Calculated properties

In2Al2PSb3 (P1, no. 1); HSE06; calculated width of the largest electronic gap close to E_F: 0.886 eV; calculated energy gap between occupied and unoccupied states: 0.886 eV
AlB2N3 (P6_3mc, no. 186), indium substitutional on aluminum, In doping level: 12.5%; r2SCAN; calculated width of the largest electronic gap close to E_F: 3.832 eV; calculated energy gap between occupied and unoccupied states: 3.832 eV
KLuO2 (R-3m, no. 166), neutral oxygen monovacancy, 28 atoms/cell; DD-r²SCANH; calculated width of the largest electronic gap close to E_F: 3.730 eV; calculated energy gap between occupied and unoccupied states: 2.930 eV
MgZn6S6Se (R3m, no. 160), neutral oxygen interstitial, 42 atoms/cell; r²SCAN+D3(BJ)-ATM; calculated width of the largest electronic gap close to E_F: 2.318 eV; calculated energy gap between occupied and unoccupied states: 2.318 eV